First-principles data

Formula, Space group, Case, Method, Work function [eV]
Ti9N7, C2/m, (40-3) surface, r²SCAN, 3.1
(100) tetragonal Nb2O6Ta surface, "P-42_1m, No. 113", -, r²SCAN, 4.2
V4Mo3Tc, Pmmm, (211) surface, r²SCAN, 4.2
Nb5Si2S4, I4/mcm, (001) surface, r²SCAN, 5.8
VW4Ge2Si, I4/mcm, (111) surface, GGA-PBEsol, 4.5
(14-50) rhombohedral Ru7TaTi6 surface, "R-3, No. 148", -, r²SCAN, 4.6
(101) tetragonal Mg2ScSi2 surface, "P4/mbm, No. 127", -, r²SCAN, 4.0
NiPd5, P4/nmm, (001) surface, r²SCAN, 5.1